Calculated properties

Within r²SCAN, RbYHf2O6 (P21/c) is found to have a bulk modulus of 105 GPa.

GeIr2O6 (Pmma, orthorhombic) was studied in r²SCAN, where its bulk modulus equals 284 GPa.

Within r2SCAN+rVV10, RbSc4TiB8O2 (R-3m, rhombohedral) is found to have a bulk modulus of 176 GPa.

NbNi5 (F-43m, cubic) was studied in r²SCAN, where its bulk modulus equals 229 GPa.

PrAu2Al2 (P4/nmm, tetragonal) was studied in r²SCAN, where its bulk modulus equals 107 GPa.

Within r²SCAN, BaSr3In2O6Cl2 (P21, monoclinic) is found to have a bulk modulus of 78 GPa.

Within r²SCAN, Gd2NH3 (Pn-3m) is found to have a bulk modulus of 100 GPa.

Within r²SCAN, ordered Mg0.5Zn0.5Te (Pna21, orthorhombic) is found to have a bulk modulus of 43 GPa.

K2NiTe2 (Immm, orthorhombic) was studied in r2SCAN+rVV10, where its bulk modulus equals 28 GPa.

Within r²SCAN, ytterbium tetraboride (YbB4) (P4/mbm, tetragonal) is found to have a bulk modulus of 164 GPa.

Within r²SCAN, InHf2N3 (P-3m1, trigonal) is found to have a bulk modulus of 135 GPa.

Within r2SCAN+rVV10, RbLa2Te3 (P63/mmc, hexagonal) is found to have a bulk modulus of 35 GPa.

GdNb2O6 (P-1) was studied in r2SCAN+rVV10, where its bulk modulus equals 128 GPa.

Au3Zn (I4/mmm, tetragonal) was studied in r²SCAN, where its bulk modulus equals 147 GPa.

CoGe4O10 (P42/mnm, tetragonal) was studied in r2SCAN+U, where its bulk modulus equals 254 GPa.

ScInI6 (R3) was studied in r²SCAN, where its bulk modulus equals 8 GPa.